First-principles data

[HSEsol] In4Zn7Ag4GeTe16 (space group I-4): E_f = -0.41 eV per atom
[r²SCAN] Pt2Ge3 (space group Pnma), P_i center: volume change on inserting one P atom = 20.6 Å3, ΔM_tot of the cell on adding one P atom = 0.00 Bohr magnetons
[r²SCAN] InTi3C2 (space group P6_3/mmc): modulus of rigidity (G) = 122 GPa, Young's modulus of elasticity = 292 GPa
[r²SCAN] AuPd4B (space group C2/m), (110) surface plane: E_vac − EF = 4.78 eV
[r²SCAN+rVV10, with faces that a learned potential relaxed and DFT didn't] Hf5Sc5Ge6 (space group Amm2): 5 nm particle formation energy from slabs optimized with a machine learning potential rather than DFT = -0.538 eV per atom
[r²SCAN] Y3Zn7Ga4 (space group C2/m): theoretical density = 6.72 g cm⁻³, energy above the convex hull of competing phases = 18 meV atom⁻¹, cohesive energy = 2.92 eV per atom, density of states at the Fermi energy = 0.25 per eV per atom
[r²SCAN] Fe2CaB6 (space group Immm), NSP calculation: theoretical density = 4.58 g cm⁻³, cohesive energy = 5.71 eV per atom, density of states at the Fermi energy = 0.43 per eV per atom
[r²SCAN] Sn2Ni4Li3 (space group P-3m1) (remark: the magnetic order is undecided): site magnetic moment (max.) = 0.14 Bohr magnetons, saturation magnetic polarisation Js = 0.04 T, unsigned degree of spin polarisation at EF = 13 %, energy of the lowest non-ferromagnetic order relative to the ferromagnetic state = 1 meV per magnetic atom
[r²SCAN] AgPt4Fe3 (space group P4/mmm): modulus of rigidity (G) = 75 GPa, Young's modulus of elasticity = 200 GPa
[r²SCAN] Al4Cu3Co (space group Im-3m): net magnetic moment μ = 0.00 μ_B/atom
[r²SCAN] TiZr2O6 (space group Pbcn), (311) surface plane: E_surf = 1.23 J m-2
[r²SCAN+rVV10] Cd2Mg2Te3Se (space group P-4m2): modulus of rigidity (G) = 14 GPa, Young's modulus of elasticity = 38 GPa
[r²SCAN] Ba6Ga2O (space group P21/c), (10-4) surface: r2SCAN molecular adsorption energy of NH3 = -0.61 eV
[r²SCAN, against HSE06's band edges] InS (space group Pnnm), Mn on In's site: donor level below the CBM = 1.83 eV, acceptor charge transition level referenced to the VBM = 0.83 eV, ionization energy of the deepest defect level, measured from the nearer band edge = 0.83 eV
[RPBE] In3ZnSr (space group I4mm), (112) surface plane: RPBE molecular adsorption energy of NH3 = -0.57 eV
[r²SCAN] CoNb4Si (space group P4/mcc), (210) surface plane, NSP calculation: E_surf = 2.83 J m-2
[the study of a defect (r²SCAN, against HSE06's band edges)] Ti6BaO13 (space group P-1), Pd_Ti center: defect formation energy for a midgap Fermi level, minimized over the allowed atomic chemical potentials = 0.99 eV
[r²SCAN] WC-type TaN: surface energy of the most stable facet and termination = 3.10 J m-2, Φ (lowest-energy face, lowest-energy termination) = 3.82 eV
[r²SCAN+rVV10] stannite Ag2ZnSiSe4 (space group I-42m): bulk elastic modulus = 61 GPa
[r²SCAN+rVV10] Al2Cu2TeS3 (space group C2), (20-1) surface plane: E_surf = 0.63 J m-2
[G0W0 with spin-orbit coupling] AlGaAg2S4 (space group I-4): calculated bandgap energy = 2.90 eV
[HSE06] CuPt-ordered AlGaAs2: bulk modulus K at the HSE06 level = 74 GPa, elastic shear modulus μ at the HSE06 level = 46 GPa, elastic modulus E at the HSE06 level = 114 GPa
[r²SCAN] MnNbSi (space group P-62m): theoretical density = 6.78 g cm⁻³, energy above the convex hull of competing phases = 11 meV atom⁻¹, cohesive energy = 5.38 eV per atom, density of states at the Fermi energy = 0.56 per eV per atom
[r²SCAN] V8Y7AsO32 (space group I-4), (001) surface plane: E_surf = 0.62 J m-2